Computed values

- Cu2ZnSnSe3Te (Cm), +2.4% biaxial strain in the (001) plane: PET-MAD-S 1.6 (machine-learned potential) energy relative to the unstrained cell 5.558 meV/atom, mean in-plane stress, positive in tension 1.459 GPa
- TiSi₃C₄ (P3m1), +0.8% [11̄00] uniaxial strain: PBEsol energy relative to the unstrained cell 0.776 meV/atom, uniaxial stress, positive in tension 2.979 GPa
- SnGe₇Si₄ (P1), (001)-plane biaxial strain: -0.8%: PBEsol energy relative to the unstrained cell 1.605 meV/atom, mean in-plane stress, positive in tension -1.438 GPa
- Ag₃SO₄F (P4̄3m), -3% axial strain along [110] at fixed cross-section: r2SCAN+D4 energy relative to the unstrained cell 3.707 meV/atom, uniaxial stress, positive in tension -3.031 GPa